Calculated properties

HSE06 run on Hg4 S1 Se1 Te6 Zn4 [No. 8] (remark: doubtful: it includes the strain energy of another functional's geometry) finished: mixing energy relative to Zn2Hg2STe3 and Zn2Hg2SeTe3 in the R3m structure = -0.115 meV/atom